Computed values

Calculations on an O atom (bonded to 2 In and 1 Zn; to 3 In and 1 Zn without the defect; 3.23 Å from the defect) at interstitial H (charge +1; as a hydroxyl; nearest metals Zn at 2.2 Å, In at 2.5 Å, In at 2.5 Å, Zn at 2.7 Å and In at 2.8 Å) in amorphous indium zinc oxide with an atomic In:Zn ratio of 5:1 with LAK on r2SCAN geometries (remark: such values missed their lab check; a learned potential made the glass) yield a ¹⁷O quadrupole coupling constant (C_Q) of 4.13 MHz.